Formula, Space group, Case, Method, Remark, Result
Mg7Sn, I4/mmm, "Al substituting for Sn, 1 in 9", r2SCAN meta-GGA, -, density of states within about 0.4 eV of the Fermi level 0.367 states/eV per atom
tetragonal LaZr2Ir2(100) slab, "I4/mmm, no. 139", t_film = 9.0 Å, GGA-PBEsol, -, computed band gap 0.00 eV
trigonal HfTaSnS6, "P3m1, no. 156", "neutral sulfur vacancy (V_S) (site 1 of 6), calculated in a cell of 36 atoms", r²SCAN+D3(BJ), -, mean outward shift of the defect site's first shell of neighbours 0.000 Å; largest shift of a host atom 0.024 Å
Pd6AuIn8, R-3, "(11-20) surface, 7.8 Å film", r2SCAN meta-GGA, -, density of states within about 0.2 eV of the Fermi level 0.402 states/eV per atom
Co2Ni3Ru3Ge2Si6, P1, -, GGA-PBEsol, -, density 7.895 g/cm³; mean distance to the nearest neighbour 2.344 Å; lattice constant a 6.423 Å; lattice constant b 6.468 Å; lattice constant c 6.470 Å; mean distance from Ni to its 13 nearest neighbours 2.607 Å
rhombohedral CsRhSe2, "R3m, no. 160", "neutral interstitial copper atom (Cu_i), 28-atom cell, chemical potentials of the pure elements", HSE06 hybrid DFT, doubtful: it includes the strain energy of another functional's geometry, formation energy 1.91 eV
rhombohedral Pt2CuIn4(10-11) slab, "R-3m, no. 166", t_film = 7.4 Å, HSEsol, -, work function 4.14 eV
perovskite YGaO3(100) slab, -, t_film = 11.1 Å, r2SCAN meta-GGA, -, surface energy 1.43 J/m2